Calculated properties

Q: What does ωB97M-V//PBE0-D3(BJ) give for the gas-phase reaction SiH2(NMe2)2 + HF → SiH2F(NMe2) + HNMe2 (remark: not checked against measurements)?
A: The reaction enthalpy at 298 K is -84.7 kJ/mol, the Gibbs energy of reaction at 298 K and 1 bar is -93 kJ/mol, the Gibbs energy of reaction at 500 K and 1 bar is -100 kJ/mol and the Gibbs energy of reaction at 700 K and 1 bar is -106 kJ/mol.

Q: What does PW6B95-D3(BJ)//ωB97X-D3(BJ) give for the gas-phase ligand exchange Rh(acac)(cod) + SiH2Cl2 → Rh(cod)Cl + SiH2ClOC(CH3)(CHC(CH3)(O)) (acac: acetylacetonate, cod: 1,5-cyclooctadiene) (remark: not checked against measurements)?
A: The reaction enthalpy at 298 K is 56.8 kJ/mol.

Task: estimate the RPBE//PBE0-D3(BJ) result for the gas-phase reaction IrF5 → IrF4 + F (remark: not checked against measurements).
Answer: reaction enthalpy at 298 K 195.8 kJ/mol

Task: estimate the ωB97M-V//PBE0-D3(BJ) result for the gas-phase reaction BH2Br → BH2 + Br (remark: not checked against measurements).
Answer: reaction enthalpy at 298 K 442.8 kJ/mol

Task: estimate the ωB97M-V//PBE0-D3(BJ) result for the gas-phase reaction SeH(NHMe) → Se + MeNH2 (remark: not checked against measurements).
Answer: reaction enthalpy at 298 K 113.8 kJ/mol, Gibbs energy of reaction at 298 K and 1 bar 78 kJ/mol, Gibbs energy of reaction at 500 K and 1 bar 54 kJ/mol and Gibbs energy of reaction at 700 K and 1 bar 31 kJ/mol

Task: estimate the PBE0-D3(BJ)//ωB97X-D3(BJ) result for MoCl4 + SiHCl3 → Mo(SiCl3)Cl3 + HCl (silylation, gas phase) (remark: not checked against measurements).
Answer: reaction enthalpy at 298 K 63.9 kJ/mol

Task: estimate the CCSD(T)//PBE0-D3(BJ) result for the gas-phase reaction GeMe3(NEtMe) → GeHMe3 + MeN=CHMe (remark: not checked against measurements).
Answer: reaction enthalpy at 298 K 84.0 kJ/mol

Q: What does PBE0-D3(BJ)//ωB97X-D3(BJ) give for the gas-phase ligand exchange MoO2(acac)2 + AlH3 → MoH(O)2(acac) + AlH2(acac) (acac: acetylacetonate) (remark: not checked against measurements)?
A: The reaction enthalpy at 298 K is -146.0 kJ/mol.

Q: What does PW6B95-D3(BJ)//ωB97X-D3(BJ) give for the gas-phase reaction MoO2Br2 + SiH(OSiH3)3 → Mo(OSi(OSiH3)3)(OH)Br2 (second reactant: a molecular model of a hydride; surface modeled: silica) (remark: not checked against measurements; the new group bends back onto the metal, which a surface may not allow)?
A: The reaction enthalpy at 298 K is -140.7 kJ/mol.

Q: What does PBE0-D3(BJ) give for the gas-phase reaction Al(C2H5)2(EtCp) → AlH(C2H5)(EtCp) + C2H4 (remark: the same calculation in ωB97M-V missed its lab check)?
A: The reaction enthalpy at 298 K is 127.8 kJ/mol and the reaction entropy at 298 K and 1 bar is 159 J/(mol K).

Q: What does ωB97M-V//PBE0-D3(BJ) give for the gas-phase reaction V(OEt)4 → V(OH)(OEt)3 + C2H4 (remark: not checked against measurements)?
A: The reaction enthalpy at 298 K is 65.6 kJ/mol, the Gibbs energy of reaction at 298 K and 1 bar is 16 kJ/mol, the Gibbs energy of reaction at 500 K and 1 bar is -19 kJ/mol and the Gibbs energy of reaction at 700 K and 1 bar is -55 kJ/mol.

Q: What does RPBE//PBE0-D3(BJ) give for the gas-phase reaction WCl5 → WCl4 + Cl (remark: spin-orbit coupling is treated only roughly)?
A: The reaction enthalpy at 298 K is 257.1 kJ/mol.

Q: What does rev-vdW-DF2//PBE0-D3(BJ) give for the gas-phase reaction CH2F2 → CHF2 + H (remark: not checked against measurements)?
A: The reaction enthalpy at 298 K is 414.1 kJ/mol.

Q: What does rev-vdW-DF2//PBE0-D3(BJ) give for the gas-phase reaction SiHBr3 → SiBr2 + HBr (remark: not checked against measurements)?
A: The reaction enthalpy at 298 K is 192.8 kJ/mol.

Task: estimate the PBE0-D3(BJ) result for the gas-phase reaction NbBr5 + H2O → NbBr4(OH) + HBr (remark: not checked against measurements).
Answer: reaction enthalpy at 298 K 10.2 kJ/mol and reaction entropy at 298 K and 1 bar 13 J/(mol K)

Q: What does r2SCAN-D4//ωB97X-D3(BJ) give for the gas-phase oxidative addition Pt(acac)2 + Si2H6 → Pt(SiH3)2(acac)2 (acac: acetylacetonate) (remark: the same calculation in ωB97M-V missed its lab check on transition metals' reaction enthalpies)?
A: The reaction enthalpy at 298 K is -102.7 kJ/mol.